Calculated properties

wurtzite AlN [P63mc], Si on Al's site, charge +1, no free-carrier scattering, 1e20 defects/cm³ by PBEsol (partly with r²SCAN force constants) + T-matrix and Boltzmann transport (remark: the same calculation in r2SCAN missed its lab check on dopants that give free carriers) => mean rate of pure mass-difference scattering of phonons by defects at 2 THz 0.00023 ns⁻¹, mean rate of pure mass-difference scattering of phonons by defects at 3 THz 0.0012 ns⁻¹, mean rate of pure mass-difference scattering of phonons by defects at 4 THz 0.0042 ns⁻¹, mean rate of pure mass-difference scattering of phonons by defects at 6 THz 0.034 ns⁻¹, mean rate of pure mass-difference scattering of phonons by defects at 8 THz 0.17 ns⁻¹, mean rate of pure mass-difference scattering of phonons by defects at 12 THz 0.24 ns⁻¹
3C-CSi, cadmium substituting for silicon (Cd_{Si}), 1×10²⁰ cm⁻³ of defects in the -2 charge state, neglecting phonon-carrier scattering by PBEsol (partly with r²SCAN force constants) + T-matrix and Boltzmann transport (remark: the same calculation in r2SCAN missed its lab check on dopants that give free carriers; from a small supercell, whose images affect the defect strongly) => mean rate of pure mass-difference scattering of phonons by defects at 2 THz 0.89 ns⁻¹, mean rate of pure mass-difference scattering of phonons by defects at 3 THz 7.3 ns⁻¹, mean rate of pure mass-difference scattering of phonons by defects at 4 THz 56 ns⁻¹, mean rate of pure mass-difference scattering of phonons by defects at 6 THz 260 ns⁻¹, mean rate of pure mass-difference scattering of phonons by defects at 8 THz 76 ns⁻¹, mean rate of pure mass-difference scattering of phonons by defects at 12 THz 61 ns⁻¹